First-principles data

formula  theory  electronic permittivity by r2SCAN
sulvanite-type copper tantalum selenide  DFT (r2SCAN)  6.57